Calculated properties

1. TiSi4C5 (R3m, #160): DFT (PBEsol) volume per atom 10.8 Å3/atom